Simulation summary

boundary diffusion of Zr in hcp Ru along the (10-11)[1-210] symmetric tilt boundary | DFT (r2SCAN) (remark: this method missed its lab check) | E(substitutional Zr) − E(most stable Zr state there): 0.00 eV | relative energy of the substitutional Zr–vacancy pair on Ru sites, referenced to the most stable Zr state there: 1.57 eV